DFT results

* zinc tantalum oxide (ZnTa2O6) (Pbcn, No. 60): r²SCAN theoretical density 8.53 g/cc, decomposition energy (negative if stable) -17 meV atom⁻¹, atomization energy per atom 6.62 eV per atom